DFT results

[r²SCAN] matlockite-type SrBrF (No. 129), temp. 600 K: lattice heat conductivity = 1.4 W/m·K, isotope-pure lattice thermal conductivity (LTC) = 1.4 W/m·K, lattice thermal conductivity including grain-boundary scattering (100 nm grains) = 1.3 W/m·K, lattice thermal diffusivity α_L = 0.75 mm²/s, volumetric specific heat at constant volume = 1.86 MJ/(m³ K), mode-heat-capacity-weighted average anharmonic linewidth as a percentage of frequency = 6.6
[r2SCAN+U] HfMn2Ba3O9 (No. 194), temp. 300 K: κ_ph ∥ a = 6.0 W/m·K, LTC along the b-axis = 6.0 W/m·K, κ_L along c = 6.7 W/m·K
[r²SCAN] Al2InN3 (No. 36), temp. 300 K: κ_ph ∥ a = 61 W/m·K, LTC along the b-axis = 65 W/m·K, κ_L along c = 65 W/m·K
[r2SCAN+U] beta-UNiO4, temp. 600 K: lattice heat conductivity = 3.5 W/m·K, isotope-pure lattice thermal conductivity (LTC) = 3.5 W/m·K, lattice thermal conductivity including grain-boundary scattering (100 nm grains) = 3.0 W/m·K, lattice thermal diffusivity α_L = 1.1 mm²/s, volumetric specific heat at constant volume = 3.21 MJ/(m³ K), mode-heat-capacity-weighted average anharmonic linewidth as a percentage of frequency = 7.1
[r²SCAN] orthorhombic RuTe2, temp. 600 K: lattice heat conductivity = 12 W/m·K, isotope-pure lattice thermal conductivity (LTC) = 12 W/m·K, lattice thermal conductivity including grain-boundary scattering (100 nm grains) = 7.8 W/m·K, lattice thermal diffusivity α_L = 6.5 mm²/s, volumetric specific heat at constant volume = 1.77 MJ/(m³ K), mode-heat-capacity-weighted average anharmonic linewidth as a percentage of frequency = 0.52
[r²SCAN] Ti2FeNiSb2 (R3m), at 600 K: κ_ph ∥ a = 8.2 W/m·K, LTC along the b-axis = 8.2 W/m·K, κ_L along c = 8.1 W/m·K
[r2SCAN+rVV10] HfZnBa2S5 (No. 36), temp. 300 K: κ_ph ∥ a = 3.2 W/m·K, LTC along the b-axis = 0.94 W/m·K, κ_L along c = 1.3 W/m·K
[r²SCAN] Ho3LiGe2O8F2 (No. 15), temp. 600 K: lattice heat conductivity = 1.6 W/m·K, isotope-pure lattice thermal conductivity (LTC) = 1.6 W/m·K, lattice thermal conductivity including grain-boundary scattering (100 nm grains) = 1.4 W/m·K, lattice thermal diffusivity α_L = 0.51 mm²/s, volumetric specific heat at constant volume = 3.17 MJ/(m³ K), mode-heat-capacity-weighted average anharmonic linewidth as a percentage of frequency = 6.8
[r2SCAN+rVV10] Ba3PtSe2 (Immm), at 300 K: lattice heat conductivity = 3.7 W/m·K, isotope-pure lattice thermal conductivity (LTC) = 3.7 W/m·K, lattice thermal conductivity including grain-boundary scattering (100 nm grains) = 2.6 W/m·K, lattice thermal diffusivity α_L = 3.1 mm²/s, volumetric specific heat at constant volume = 1.17 MJ/(m³ K), mode-heat-capacity-weighted average anharmonic linewidth as a percentage of frequency = 1.2
[r²SCAN] dolomite-type BaSnB2O6, temp. 300 K: κ_ph ∥ a = 5.2 W/m·K, LTC along the b-axis = 5.2 W/m·K, κ_L along c = 2.5 W/m·K [lab value: thermal conductivity 5.4 W/(m K) (low-temperature cofired ceramic), thermal conductivity 5.4 W/(m K) (commercial low-temperature co-fired ceramic)]
[r²SCAN] Sc4N2Se3 (No. 12), temp. 300 K: lattice heat conductivity = 5.0 W/m·K, isotope-pure lattice thermal conductivity (LTC) = 5.1 W/m·K, lattice thermal conductivity including grain-boundary scattering (100 nm grains) = 3.7 W/m·K, lattice thermal diffusivity α_L = 2.7 mm²/s, volumetric specific heat at constant volume = 1.86 MJ/(m³ K), mode-heat-capacity-weighted average anharmonic linewidth as a percentage of frequency = 1.5
[r2SCAN+rVV10] GaMg2AgTe4 (No. 121), temp. 300 K: lattice heat conductivity = 2.6 W/m·K, isotope-pure lattice thermal conductivity (LTC) = 2.6 W/m·K, lattice thermal conductivity including grain-boundary scattering (100 nm grains) = 1.4 W/m·K, lattice thermal diffusivity α_L = 2.1 mm²/s, volumetric specific heat at constant volume = 1.24 MJ/(m³ K), mode-heat-capacity-weighted average anharmonic linewidth as a percentage of frequency = 1.5
[r2SCAN+rVV10] Zn4P6S18 (No. 12), temp. 300 K: lattice heat conductivity = 1.5 W/m·K, isotope-pure lattice thermal conductivity (LTC) = 1.5 W/m·K, lattice thermal conductivity including grain-boundary scattering (100 nm grains) = 1.1 W/m·K, lattice thermal diffusivity α_L = 0.99 mm²/s, volumetric specific heat at constant volume = 1.56 MJ/(m³ K), mode-heat-capacity-weighted average anharmonic linewidth as a percentage of frequency = 1.8
[r²SCAN] BeMgSi2P4 (No. 82), temp. 300 K: κ_ph ∥ a = 36 W/m·K, LTC along the b-axis = 36 W/m·K, κ_L along c = 37 W/m·K
[r²SCAN] Y2Si2O7 (No. 62), temp. 600 K: lattice heat conductivity = 3.1 W/m·K, isotope-pure lattice thermal conductivity (LTC) = 3.1 W/m·K, lattice thermal conductivity including grain-boundary scattering (100 nm grains) = 2.5 W/m·K, lattice thermal diffusivity α_L = 1.1 mm²/s, volumetric specific heat at constant volume = 2.87 MJ/(m³ K), mode-heat-capacity-weighted average anharmonic linewidth as a percentage of frequency = 3.2
[r²SCAN] In2AuCuS4 (No. 42), temp. 300 K: κ_ph ∥ a = 4.6 W/m·K, LTC along the b-axis = 2.2 W/m·K, κ_L along c = 1.7 W/m·K